At the DFT (r2SCAN) level, PaUTi [No. 164] shows a crystal density of 14.28 g/cm³, a formation energy ΔEcp relative to the most competing phases of 24 meV per atom and a density of states at the Fermi level of 0.93 per eV per atom.